monoclinic FeAlO4 in P21/c, on the lattice of RuAlO4; BEEF-vdW; density of states within about 0.4 eV of the Fermi energy: 0.319 states/eV per atom; spin polarization near the Fermi level: -54.52 %; maximum site-projected spin moment: 2.161 μB